Calculations on C16H10CdN6S2 in P-1 with r²SCAN+rVV10 yield a root-mean-square displacement of Cd along one axis at 298 K of 0.145 Å, a root-mean-square displacement of C along one axis at 298 K of 0.138 Å, a root-mean-square displacement of N along one axis at 298 K of 0.157 Å, a root-mean-square displacement of H along one axis at 298 K of 0.203 Å and a root-mean-square displacement of S along one axis at 298 K of 0.161 Å. With r²SCAN, we obtain for TiHf<sub>3</sub>N<sub>4</sub> in R-3m a root-mean-square displacement of Hf along one axis at 298 K of 0.052 Å, a root-mean-square displacement of Ti along one axis at 298 K of 0.065 Å and a root-mean-square displacement of N along one axis at 298 K of 0.060 Å. Calculations on Cr<sub>2</sub>MnSe<sub>2</sub>S<sub>2</sub> in F-43m with r²SCAN yield a root-mean-square displacement of Mn along one axis at 298 K of 0.093 Å, a root-mean-square displacement of Cr along one axis at 298 K of 0.080 Å, a root-mean-square displacement of Se along one axis at 298 K of 0.085 Å and a root-mean-square displacement of S along one axis at 298 K of 0.085 Å. With r²SCAN, we obtain for NaYCO<sub>3</sub>F<sub>2</sub> in Pnma a root-mean-square displacement of Na along one axis at 298 K of 0.130 Å, a root-mean-square displacement of Y along one axis at 298 K of 0.075 Å, a root-mean-square displacement of C along one axis at 298 K of 0.096 Å, a root-mean-square displacement of O along one axis at 298 K of 0.133 Å and a root-mean-square displacement of F along one axis at 298 K of 0.108 Å. Calculations on Zn<sub>2</sub>CuCa<sub>2</sub>P<sub>3</sub> in P6<sub>3</sub>/mmc with r²SCAN yield a root-mean-square displacement of Ca along one axis at 298 K of 0.089 Å, a root-mean-square displacement of Cu along one axis at 298 K of 0.088 Å, a root-mean-square displacement of Zn along one axis at 298 K of 0.095 Å and a root-mean-square displacement of P along one axis at 298 K of 0.080 Å. With r²SCAN, we obtain for Na2TeO4 in Pbcn a root-mean-square displacement of Na along one axis at 298 K of 0.120 Å, a root-mean-square displacement of Te along one axis at 298 K of 0.072 Å and a root-mean-square displacement of O along one axis at 298 K of 0.097 Å. Calculations on CuC<sub>2</sub>O<sub>2</sub>N<sub>2</sub>H<sub>10</sub>Cl<sub>2</sub> in P-1 with r²SCAN+rVV10 yield a root-mean-square displacement of N along one axis at 298 K of 0.137 Å, a root-mean-square displacement of H along one axis at 298 K of 0.227 Å, a root-mean-square displacement of Cu along one axis at 298 K of 0.135 Å, a root-mean-square displacement of C along one axis at 298 K of 0.154 Å, a root-mean-square displacement of O along one axis at 298 K of 0.148 Å and a root-mean-square displacement of Cl along one axis at 298 K of 0.141 Å. Calculations on WMg<sub>3</sub>N<sub>4</sub> in Pmn2<sub>1</sub> with r²SCAN yield a root-mean-square displacement of Mg along one axis at 298 K of 0.076 Å, a root-mean-square displacement of W along one axis at 298 K of 0.056 Å and a root-mean-square displacement of N along one axis at 298 K of 0.074 Å.